the Ni$_{6}$Pt$_{5}$Mn(010) surface (Cmmm) (thickness t = 11.2 Å) was studied in r2SCAN (remark: doubtful), where its work function Φ equals 5.14 eV.

A film with its surfaces parallel to the (11$\bar{2}$0) planes of Sn$_{2}$CuAuPd (thickness ≈ 9 Å, indices referred to the ordered cell) was studied in BEEF-vdW, where its work function Φ equals 4.63 eV.